First-principles data

1. TiSi (titanium monosilicide) (space group Cmmm), (100) facet, 10.9 Å thin film: DFT (PBEsol) density of states within about 0.2 eV of the Fermi level 0.638 states/eV per atom
2. intermetallic Be2Mn (space group P6_3/mmc), (10-10) facet, 10.7 Å thin film: DFT (PBEsol) (remark: doubtful) density of states within about 0.2 eV of the Fermi level 0.765 states/eV per atom
3. intermetallic Pt2Al3 (space group P-3m1), (10-10) facet, 7.3 Å thin film: DFT (PBE) (remark: doubtful: the k-mesh, or the interpolation on it, may be too coarse) density of states within about 0.2 eV of the Fermi level 0.275 states/eV per atom
4. intermetallic RhCo (space group P-6m2), (11-20) facet, 4.0 Å thin film: DFT (PBE) density of states within about 0.2 eV of the Fermi level 1.331 states/eV per atom, spin polarisation near the Fermi level -26.38 %, largest spin moment on one atom 2.087 μB
5. AgCoGaO3 (silver cobalt gallium oxide) (space group Pmn2_1), (100) facet, 4.0 Å thin film: DFT (PBE) density of states within about 0.2 eV of the Fermi level 0.371 states/eV per atom, spin polarisation near the Fermi level -74.80 %, largest spin moment on one atom 2.345 μB
6. intermetallic RuNi (space group P4/mmm), (110) facet, 10.9 Å thin film: DFT-LDA density of states within about 0.2 eV of the Fermi level 1.530 states/eV per atom
7. AuCuSn2 (space group Pnnm), (001) surface, 4.4 Å film: DFT (PBE) density of states within about 0.2 eV of the Fermi level 0.572 states/eV per atom
8. W (tungsten) (space group Im-3m): DFT-LDA density of states within about 0.2 eV of the Fermi level 0.455 states/eV per atom, mean Fermi velocity 8.517 10⁵ m/s
9. FeCoMn2 (space group F-43m), (110) surface, 4.0 Å film: DFT (PBEsol) (remark: doubtful) density of states within about 0.2 eV of the Fermi level 0.698 states/eV per atom, spin polarisation near the Fermi level -20.59 %
10. HfC (hafnium carbide), (001)-oriented slab, ~12 Å thick, outermost Hf replaced by Ti: DFT (PBE) density of states within about 0.2 eV of the Fermi level 0.178 states/eV per atom
11. PtAuSn8, (010) film, about 12 Å thick (on the ordered crystal's own axes): r2SCAN+rVV10+SOC density of states within about 0.2 eV of the Fermi level 0.406 states/eV per atom
12. LaGa2, (10-11) film, about 9 Å thick: DFT (PBE) density of states within about 0.2 eV of the Fermi level 0.682 states/eV per atom
13. intermetallic AgInSn (space group P3m1), (11-20) facet, 6.8 Å thin film: DFT (PBEsol) density of states within about 0.2 eV of the Fermi level 0.451 states/eV per atom
14. CrB-type ZrNi, (110) facet, 12.5 Å thin film: DFT (PBEsol) density of states within about 0.2 eV of the Fermi level 0.843 states/eV per atom
15. intermetallic PtSn4 (space group Ccce), (001) facet, 9.6 Å thin film: DFT (PBEsol) (remark: doubtful) density of states within about 0.2 eV of the Fermi level 0.544 states/eV per atom
16. intermetallic CuAl4, (001)-oriented slab, ≈12-Å-thick layer, film plane {311} in the underlying cubic frame, outermost Al exchanged for Sn: DFT (PBEsol) (remark: doubtful) density of states within about 0.2 eV of the Fermi level 0.303 states/eV per atom
17. VO2 (vanadium dioxide), (100)-oriented slab, slab thickness of about 11 Å: WC density of states within about 0.2 eV of the Fermi level 0.433 states/eV per atom, spin polarisation near the Fermi level 95.51 %, largest spin moment on one atom 1.250 μB
18. HfZr3N4 (space group Imm2), (100) surface, 6.3 Å film: DFT (PBEsol) density of states within about 0.2 eV of the Fermi level 0.632 states/eV per atom
19. CoNiGeSi (space group Pmc2_1), (010) facet, 17.5 Å thin film: RPBE density of states within about 0.2 eV of the Fermi level 0.356 states/eV per atom
20. face-centered cubic actinium, (110) facet, 5.9 Å thin film: DFT-LDA (remark: doubtful) density of states within about 0.2 eV of the Fermi level 2.139 states/eV per atom
21. PbGe (lead germanide) (space group P3m1), (11-20) facet, 5.8 Å thin film: DFT (PBEsol) density of states within about 0.2 eV of the Fermi level 0.269 states/eV per atom
22. PdNiGe (palladium nickel germanide) (space group P4/nmm), (001) facet, 18.6 Å thin film: PW91 density of states within about 0.2 eV of the Fermi level 0.172 states/eV per atom
23. Si2CGe (space group P3m1): SCAN density of states within about 0.2 eV of the Fermi level 0.229 states/eV per atom
24. Ga3Ge2 (gallium germanide) (space group R-3m), (10-11) facet, 5.3 Å thin film: r2SCAN meta-GGA (remark: doubtful) density of states within about 0.2 eV of the Fermi level 0.480 states/eV per atom